Computed values

DFT-r2SCAN gives LiRh2NbO6 [C2/m] a theoretical density of 5.62 g/cc, a ΔE vs. competing phases of 154 meV atom⁻¹ and a cohesive energy E_c of 5.28 eV per atom.
DFT-r2SCAN predicts that monoclinic MnLiF₄ [P2₁/c, no. 14] has a theoretical density of 3.51 g/cc, a ΔE vs. competing phases of -15 meV atom⁻¹ and a cohesive energy E_c of 4.37 eV per atom.
r2SCAN+rVV10 gives orthorhombic Bi₂MgCaK₂ [Pccm, no. 49] a theoretical density of 4.25 g/cc, a ΔE vs. competing phases of 13 meV atom⁻¹ and a cohesive energy E_c of 2.56 eV per atom.
r2SCAN+rVV10 gives cubic RhAuRb₂Cl₆ [Fm3̄m, no. 225] a theoretical density of 4.60 g/cc, a ΔE vs. competing phases of 81 meV atom⁻¹ and a cohesive energy E_c of 3.25 eV per atom.